Compound & Space group & Theory & Reflectance (λ = 450 nm) [%] & Reflectance (λ = 550 nm) [%] & Reflectance (λ = 633 nm) [%] & Reflectance (λ = 650 nm) [%] \\
\hline
LaMgPt2Zn2 & P-3m1 & r²SCAN & 43 & 61 & 64 & 63 \\
Ta2PdSe2S4 & C2/m, #12 & r2SCAN+rVV10 & 33 & 34 & 33 & 32 \\
Ta-Nb-Ru compound Ta2NbRu & P4/mmm, #123 & r²SCAN & 53 & 56 & 59 & 59 \\
Mg-Nb-Ru-Ir compound MgNbRuIr & F-43m, #216 & r²SCAN & 59 & 51 & 56 & 56 \\
Cr-Rh-Zn compound CrRh2Zn & Fm-3m, #225 & r²SCAN & 58 & 64 & 63 & 63 \\
nickel aluminum arsenide Ni8AlAs2 & Immm, #71 & r²SCAN & 46 & 57 & 60 & 61 \\
Y-Ir-Pd compound Y6Ir5Pd & Immm, #71 & r²SCAN & 33 & 50 & 63 & 64 \\
W4Mo & I4/m & r²SCAN & 52 & 57 & 55 & 55 \\
Mn-Rh-Ir compound MnRh2Ir & P4/mmm, #123 & r²SCAN & 69 & 70 & 73 & 73 \\
Y-Rh-Ga compound YRh3Ga2 & P6/mmm, #191 & r²SCAN & 46 & 67 & 64 & 63 \\
radium scandium iridium oxide Ra2ScIrO6 & Fm-3m, #225 & r²SCAN & 12 & 22 & 21 & 21 \\
Sc-Co-Ga compound ScCo2Ga & Fm-3m, #225 & r²SCAN & 47 & 51 & 50 & 49 \\